A Hᵢ center in TbSb₃Te₆ [#11] was studied in r2SCAN+rVV10, against HSE06's band edges (remark: 4f levels left out), where its donor depth below Ec equals 0.37 eV, its acceptor ionisation energy (EA − EV) equals 0.32 eV and its ionization energy of the deepest defect level, measured from the nearer band edge equals 0.32 eV.

A Sn(Bi) center in orthorhombic Bi₂SiO₅ [#36] was studied in r2SCAN, against HSE06's band edges, where its donor depth below Ec equals 1.81 eV, its acceptor ionisation energy (EA − EV) equals 2.21 eV and its ionization energy of the deepest defect level, measured from the nearer band edge equals 1.81 eV.

Within r2SCAN, against HSE06's band edges, a Liᵢ center in ordered Hf₀.₅Ti₀.₅O₂ [#18] is found to have a donor depth below Ec of 0.54 eV and an ionization energy of the deepest defect level, measured from the nearer band edge of 0.54 eV.

A Mnᵢ center in sinoite (Si₂ON₂) was studied in r2SCAN, against HSE06's band edges, where its donor depth below Ec equals 1.80 eV, its acceptor ionisation energy (EA − EV) equals 4.81 eV and its ionization energy of the deepest defect level, measured from the nearer band edge equals 3.12 eV.

Within r2SCAN, against HSE06's band edges, interstitial Na in MgZn2S3 [Cmc21] is found to have a donor depth below Ec of 0.25 eV and an ionization energy of the deepest defect level, measured from the nearer band edge of 0.25 eV.

Within r2SCAN, against HSE06's band edges, Ni on In's site in AgInS2 [Pna21] is found to have a donor depth below Ec of 1.36 eV, an acceptor ionisation energy (EA − EV) of 0.95 eV and an ionization energy of the deepest defect level, measured from the nearer band edge of 0.66 eV.

Within r2SCAN, against HSE06's band edges, a Fe(Al) center in ordered Ga₀.₂₅Al₀.₇₅N [#6] is found to have a donor depth below Ec of 4.09 eV, an acceptor ionisation energy (EA − EV) of 3.57 eV, an ionization energy of the deepest defect level, measured from the nearer band edge of 1.36 eV, a defect-related photoluminescence (PL) peak energy of 2.99 eV and a classical energy barrier to non-radiative capture at the defect of 3.89 eV.

Within r2SCAN, against HSE06's band edges, a Znᵢ center in ordered BeSnAs₀.₅P₁.₅ [#5] is found to have a donor depth below Ec of 0.44 eV and an ionization energy of the deepest defect level, measured from the nearer band edge of 0.58 eV.

A Fᵢ center in In₄Te₃ [#58] was studied in r2SCAN+rVV10, against HSE06's band edges, where its donor depth below Ec equals 0.17 eV, its acceptor ionisation energy (EA − EV) equals 0.30 eV and its ionization energy of the deepest defect level, measured from the nearer band edge equals 0.17 eV.

A Fᵢ center in Cu₂HgSiTe₂S₂ [#5] was studied in r2SCAN, against HSE06's band edges, where its donor depth below Ec equals 0.67 eV, its acceptor ionisation energy (EA − EV) equals 0.34 eV and its ionization energy of the deepest defect level, measured from the nearer band edge equals 0.34 eV.

A Ge(As) center in Sb₃AsS₆ [#26] was studied in r2SCAN+rVV10, against HSE06's band edges, where its donor depth below Ec equals 0.77 eV, its acceptor ionisation energy (EA − EV) equals 0.67 eV and its ionization energy of the deepest defect level, measured from the nearer band edge equals 0.67 eV.

Within r2SCAN, against HSE06's band edges, a Niᵢ center in Lu₂O₂(O₂) [#12] is found to have a donor depth below Ec of 4.18 eV, an acceptor ionisation energy (EA − EV) of 1.75 eV and an ionization energy of the deepest defect level, measured from the nearer band edge of 2.51 eV.

Within a hydrogen-like model (on r2SCAN+rVV10's band mass), interstitial Na in MgZnSn2As4 [I-4] (remark: a hydrogen-like estimate) is found to have a donor depth below Ec of 0.01 eV and an ionization energy of the deepest defect level, measured from the nearer band edge of 0.01 eV.

A Sn(In) center in bixbyite In₂O₃ was studied in a hydrogen-like model (on r2SCAN's band mass) (remark: a hydrogen-like estimate), where its donor depth below Ec equals 0.03 eV and its ionization energy of the deepest defect level, measured from the nearer band edge equals 0.03 eV.

Within r2SCAN+rVV10, against HSE06's band edges, a Mgᵢ center in ordered AgIn₀.₅Ga₀.₅TeSe [#5] is found to have a donor depth below Ec of 0.21 eV and an ionization energy of the deepest defect level, measured from the nearer band edge of 0.26 eV.

Within r2SCAN, against HSE06's band edges, a Naᵢ center in MgZrO₃ [#148] is found to have a donor depth below Ec of 0.97 eV and an ionization energy of the deepest defect level, measured from the nearer band edge of 0.97 eV.